First-principles data

C14 ZrAl2 in P63/mmc by r2SCAN meta-GGA -> density 4.57 g/cm³, energy above competing phases -55 meV/atom, cohesive energy 4.90 eV/atom, states at Fermi level 0.30 per eV per atom; vs measured: density 4.561 g/cm³ (X-ray density)
Ca2IrB in R3m by r²SCAN+rVV10 -> density 5.26 g/cm³, energy above competing phases 36 meV/atom, cohesive energy 5.00 eV/atom, states at Fermi level 0.55 per eV per atom
C2H6N4S2 in C2/c by r²SCAN+rVV10 -> density 1.66 g/cm³, energy above competing phases 111 meV/atom, cohesive energy 4.05 eV/atom
LiSrAs in Pnma by r2SCAN meta-GGA -> density 4.04 g/cm³, energy above competing phases -63 meV/atom, cohesive energy 3.29 eV/atom
CdZn2S3 in Cmc21 by r²SCAN+rVV10 -> density 4.46 g/cm³, energy above competing phases 4 meV/atom, cohesive energy 3.23 eV/atom
Th2Tl in I4/mcm by r2SCAN meta-GGA -> density 11.84 g/cm³, energy above competing phases 3 meV/atom, cohesive energy 4.82 eV/atom, states at Fermi level 0.84 per eV per atom
Cs8MnAu8I15Br8 in P1 by HSEsol -> density 5.61 g/cm³, energy above competing phases 48 meV/atom
SrAg9Zn2 in I41/amd by r2SCAN meta-GGA -> density 8.68 g/cm³, energy above competing phases 11 meV/atom, cohesive energy 2.66 eV/atom, states at Fermi level 0.27 per eV per atom
K3AuGe4 in Pmmn by r²SCAN+rVV10 -> density 4.24 g/cm³, energy above competing phases -47 meV/atom, cohesive energy 3.15 eV/atom
Ti3B3N in Cmcm by r²SCAN+rVV10 -> density 4.81 g/cm³, energy above competing phases 19 meV/atom, cohesive energy 6.82 eV/atom, states at Fermi level 0.28 per eV per atom
Sc6CN2 in C2/m by r2SCAN meta-GGA -> density 3.47 g/cm³, energy above competing phases 22 meV/atom, cohesive energy 5.75 eV/atom, states at Fermi level 0.54 per eV per atom
NaSrYWO6 in P21 by r2SCAN meta-GGA -> density 5.95 g/cm³, energy above competing phases 11 meV/atom, cohesive energy 6.16 eV/atom